Calculated properties

compound  space group  case  functional  remark  result  observed
WS2  -  two-dimensional (2D) nanosheet, bilayer, parallel stacking, S over S  SCAN  -  ionization potential 5.76 eV  -
ordered CsVI1.5Br1.5  P-6m2, hexagonal  m/n superlattice, m = 1, n = 1  PET-OMat-S+D3(BJ) (machine-learned potential)  -  shear modulus (Hill average) 6.57 GPa; Young's modulus (Hill average) 17.14 GPa; highest zone-centre vibration of the computed cell 255.7 cm⁻¹; Poisson's ratio (Hill average) 0.303; longitudinal speed of sound in a polycrystal 2.245 km/s; transverse speed of sound in a polycrystal 1.193 km/s  -
GeBi2Te4  -  sheet, two layers, turned 180°, Te over a deeper Te  DFT-LDA  doubtful  electron affinity 4.47 eV  -
TiSnSe4  P3m1  -  SevenNet-l3i5+D3(BJ) (machine-learned potential)  -  elastic constant C44 6.70 GPa; highest zone-centre vibration of the computed cell 275.5 cm⁻¹; Poisson's ratio (Hill average) 0.302  -
ordered WS1.5Se0.5  P3m1, trigonal  -  DFT (PBE)  -  calculated band gap 0.86 eV  -
TaWMo4  Cmmm, orthorhombic  m/n superlattice, m = 1, n = 1  DFT (PBEsol)  -  volume 15.8 Å³/atom  -
ordered Mo0.5W0.5N  P3m1, trigonal  m/n superlattice, m = 2, n = 2  LDA (VWN)  -  density of states within about 0.4 eV of the Fermi level 0.373 states/eV per atom  -
PtPdGeSi  Pm, monoclinic  -  MACE-MPA-0 (machine-learned potential)  -  volume 15.8 Å³/atom  -
ordered In0.5Ga0.5Te  -  two-dimensional (2D) nanosheet  vdW-DF-cx  doubtful: it includes the strain energy of another functional's geometry  formation energy -0.24 eV/atom  -
GaS  -  two-dimensional (2D) nanosheet, bilayer, parallel stacking, S over S  PBE+D3(BJ)  -  binding energy of the two layers 0.187 J/m²  -
TiMoSe2S2  P-6m2, hexagonal  m/n superlattice, m = 2, n = 2  PBE+D3(BJ)  -  formation energy -0.95 eV/atom  -
GaTe  -  sheet, two layers, parallel, Te over Te  HSEsol  -  ionization potential 5.49 eV  -
PdPtTe2  P21/m  -  r2SCAN+rVV10  -  density of states within about 0.4 eV of the Fermi level 0.465 states/eV per atom  -
NbS2  -  two-dimensional (2D) nanosheet, bilayer, parallel stacking, S above subsurface S  DFT (PBE)  -  density of states within about 0.2 eV of the Fermi level 0.575 states/eV per atom  -
FeNiB2  Pmc21, orthorhombic  m/n superlattice, m = 1, n = 1  MACE-MPA-0 (machine-learned potential)  -  volume 7.9 Å³/atom  -
HfZrCN  P3m1, trigonal  -  DFT-LDA  -  density of states within about 0.4 eV of the Fermi level 0.323 states/eV per atom  -
TaV  Cmme  2 + 2 superlattice  PET-MAD-S 1.6 (machine-learned potential)  -  volume 15.9 Å³/atom  -
AlBP2  P3m1, trigonal  -  DFT (PBEsol)  doubtful: the gap is so narrow that the bands may be inverted  hole mass (harmonic mean over directions) 0.413 m_e  -
Tl2TeCl6  Fm-3m, cubic  -  DFT-LDA  -  lattice constant a 9.709 Å; density 5.436 g/cm³; mean distance to the nearest neighbour 2.712 Å; mean distance from Tl to its 12 nearest neighbours 3.434 Å  a = 10.13 Å (K2PtCl6 type (J1_1))
CoTe2  -  two-dimensional (2D) nanosheet, bilayer, parallel stacking, Te over Te  DFT (PBEsol)  -  calculated band gap 0.00 eV  -
ordered Na0.5Li0.5Ta0.5Nb0.5O3  R3, rhombohedral  m/n superlattice, m = 1, n = 1  MACE-MPA-0+D3(BJ) (machine-learned potential)  -  volume 11.5 Å³/atom  -
ordered PbSnTe0.5S0.5Se  P4/mmm, tetragonal  m/n superlattice, m = 1, n = 1  PET-OMat-S (machine-learned potential)  -  bulk modulus 46 GPa  -
Ru4Ir2CoNi  P4/mmm, tetragonal  m/n superlattice, m = 1, n = 1  DFT (PBE)  -  volume 13.2 Å³/atom  -
SbAsS2I2  Pmc21, orthorhombic  m/n superlattice, m = 2, n = 2  PET-OMat-S+D3(BJ) (machine-learned potential)  -  formation energy -0.45 eV/atom  -